PtZnIn in F4̄3m
functional: r2SCAN meta-GGA
softest optical mode frequency at q = 0 (negative if unstable): 133.1 cm-1
electron mean free path (EMFP) at 300 K: 13.72 nm

LuAlCO in P6₃mc
functional: vdW-DF2
softest optical mode frequency at q = 0 (negative if unstable): 69.80 cm-1

Li3NbSe2Te2 in Cmm2
functional: MACE-MPA-0 (machine-learned potential)
softest optical mode frequency at q = 0 (negative if unstable): 42.12 cm-1

In₄NAs₂Bi in R3m
functional: r2SCAN meta-GGA
softest optical mode frequency at q = 0 (negative if unstable): 22.86 cm-1

Mo4Rh in R-3m
functional: DFT (PBEsol)
softest optical mode frequency at q = 0 (negative if unstable): 71.42 cm-1
basal-plane resistivity due to electron-phonon scattering at 300 K: 46.80 μΩ-cm
ρc (phonon-limited, 300 K): 28.79 μΩ-cm
λe-ph: 1.043
electron mean free path (EMFP) at 300 K: 2.515 nm

LaRuIrB₂ in I4̄m2
functional: DFT (PBEsol)
softest optical mode frequency at q = 0 (negative if unstable): 91.74 cm-1
basal-plane resistivity due to electron-phonon scattering at 300 K: 21.86 μΩ-cm
ρc (phonon-limited, 300 K): 25.81 μΩ-cm
λe-ph: 0.203
electron mean free path (EMFP) at 300 K: 13.99 nm

LaSi₂TaO₈ in I4̄
functional: PET-OMAD-S (machine-learned potential)
softest optical mode frequency at q = 0 (negative if unstable): 48.38 cm-1

BeCdZnTe2Se in C2
functional: PET-OMat-S+D3(BJ) (machine-learned potential)
softest optical mode frequency at q = 0 (negative if unstable): 40.52 cm-1

In₃Al₄As₇ in R3m
functional: PET-OMat-S (machine-learned potential)
softest optical mode frequency at q = 0 (negative if unstable): 29.52 cm-1

W₄NiGaC₂ in P6̄m2
functional: DFT (PBEsol)
softest optical mode frequency at q = 0 (negative if unstable): 49.82 cm-1

Zn₂C in P6₃/mmc, keeping the Al₂C lattice
functional: HISS
softest optical mode frequency at q = 0 (negative if unstable): -31.12 cm-1

KCo₂As₂ in I4/mmm
functional: r2SCAN meta-GGA
softest optical mode frequency at q = 0 (negative if unstable): 113.3 cm-1
basal-plane resistivity due to electron-phonon scattering at 300 K: 16.61 μΩ-cm
ρc (phonon-limited, 300 K): 116.0 μΩ-cm
λe-ph: 0.211
electron mean free path (EMFP) at 300 K: 10.75 nm

NaLaVO4 in P4/nmm, -2.25% uniaxial strain along [001]
functional: DFT (PBEsol)
remark: not the ground state
softest optical mode frequency at q = 0 (negative if unstable): 69.83 cm-1

NaCl-type CdSe, +2% equibiaxial strain in (001), other strain components zero
functional: DFT (PBEsol)
softest optical mode frequency at q = 0 (negative if unstable): 68.09 cm-1

InAl2N3 in I-4m2, +3% uniaxial strain along [110]
functional: DFT (PBEsol)
softest optical mode frequency at q = 0 (negative if unstable): 159.5 cm-1
mean κ_lat (T = 300 K): 82.96 W/m·K
phonon thermal conductivity perpendicular to the c-axis at 300 K: 100.9 W/m·K
average lattice thermal conductivity of the isotopically pure crystal at 300 K: 83.44 W/m·K

TiIrRhSn in I4̄m2
functional: r2SCAN meta-GGA
remark: doubtful: differences from other cells or methods may come from unequal k-meshes, smearings or other settings
softest optical mode frequency at q = 0 (negative if unstable): 113.4 cm-1

LiZnAs in P4/nmm
functional: DFT (PBEsol)
softest optical mode frequency at q = 0 (negative if unstable): 72.06 cm-1

YCuS₂ in R3̄m
functional: r2SCAN meta-GGA
softest optical mode frequency at q = 0 (negative if unstable): 72.71 cm-1
mean high-frequency relative permittivity: 5.265
n_avg (long-wavelength limit, mean over directions): 2.295
ne − no: 0.193

Ni2CuMg3 in P-3m1
functional: DFT (PBEsol)
softest optical mode frequency at q = 0 (negative if unstable): 109.2 cm-1

SnZnSe₂ in P6₃mc, keeping the SnZnS₂ lattice
functional: rVV10
softest optical mode frequency at q = 0 (negative if unstable): 17.47 cm-1

full-Heusler VFe₂Ga
functional: DFT (PBEsol)
softest optical mode frequency at q = 0 (negative if unstable): 216.5 cm-1

Mg3Cd in Fm-3m
functional: DFT (PBEsol)
softest optical mode frequency at q = 0 (negative if unstable): 111.8 cm-1

HfZrS₂Se₂ in Cm, under uniaxial strain of +3% in the [010] direction
functional: rVV10
softest optical mode frequency at q = 0 (negative if unstable): 56.74 cm-1

Ga5P3Sb2 in R3m, +3% biaxial strain in the (11-20) plane, other dimensions held
functional: DFT (PBEsol)
softest optical mode frequency at q = 0 (negative if unstable): 39.12 cm-1

SrAgLaIn in P4mm
functional: HSE06 hybrid DFT
softest optical mode frequency at q = 0 (negative if unstable): 72.58 cm-1

Na₂PbI₄ in Cmmm, biaxial ε∥ = +1.2%, (001) plane
functional: DFT (PBEsol)
softest optical mode frequency at q = 0 (negative if unstable): 30.45 cm-1
mean high-frequency relative permittivity: 4.338
n_avg (long-wavelength limit, mean over directions): 2.083

Tl2SnHg2Te4 in C2/m
functional: DFT (PBEsol)
softest optical mode frequency at q = 0 (negative if unstable): 23.59 cm-1

SnC in P42/mnm
functional: PET-OMAD-S+D3(BJ) (machine-learned potential)
softest optical mode frequency at q = 0 (negative if unstable): 41.83 cm-1

Ga₃AlBAs₅ in R3m
functional: GFN1-xTB (tight binding)
softest optical mode frequency at q = 0 (negative if unstable): 32.27 cm-1

ZnIn₃SbTe₄ in P1, keeping the ZnIn₃AsTe₄ lattice
functional: PET-OMat-S+D3(BJ) (machine-learned potential)
softest optical mode frequency at q = 0 (negative if unstable): 49.50 cm-1

BiTeF in P63mc
functional: r2SCAN meta-GGA
softest optical mode frequency at q = 0 (negative if unstable): 10.21 cm-1
mean high-frequency relative permittivity: 8.083
n_avg (long-wavelength limit, mean over directions): 2.843

CrB-type ScSi in Cmcm, at 5 GPa
functional: PET-OMat-S (machine-learned potential)
softest optical mode frequency at q = 0 (negative if unstable): 191.3 cm-1